| crystal | space group | method | average volume of lanthanum atoms by Bader partitioning [Å3] | average volume of titanium atoms by Bader partitioning [Å3] | average volume of boron atoms by Bader partitioning [Å3] |
|---|---|---|---|---|---|
| LaTiB4 | P6/mmm, No. 191 | r2SCAN | 18.8 | 8.3 | 9.6 |